According to PBEsol, the band of the bend of OH bonded to Si (mixed with the Si-O stretch of OH bonded to Si; motion of the slab's own bonds; the lower in wavenumber of 2 such; 4 modes per cell) at the reacting site before the step Ge-O-H* + HfCl4 → Ge-O-HfCl3* + HCl (earlier: GeCl4 binds at O-H and loses Cl as HCl, then H2O replaces the grafted group's Cl with OH, releasing HCl (three times)) on hydroxylated (101) face of α-cristobalite SiO<sub>2</sub> with 4.9 OH nm⁻² present as single silanols (A<sub>cell</sub> = 1.6 nm²) (remark: such values missed their lab check in r2SCAN+rVV10) has an intensity-weighted ⟨ν̃_harm⟩ of 978 1/cm.